[rSCAN] diamond cubic Si: energy relative to the lonsdaleite phase = -13.04 meV atom⁻¹